{"compound": "trigonal Mo1 Se3 Te1 W1", "space_group": "P3m1", "system": "neutral tellurium-on-tungsten antisite defect, 24-site supercell, all Δμ = 0 relative to the elemental phases", "method": "PBE+D3(BJ)", "defect formation enthalpy ΔHf [eV]": 4.71}